Within HSE06 at r²SCAN's lattice, a carbon interstitial in β-trisilicon tetranitride (q = +4, point group Cs) is found to have a mean distance from C to 3 N neighbours (for the defect's C) of 1.356 Å.